{"formula": "ordered Cd0.5Hg0.25Zn0.25Te", "sg": "Amm2", "xc": "r²SCAN", "remark": "without LO-TO splitting", "top optical phonon [cm-1]": 159}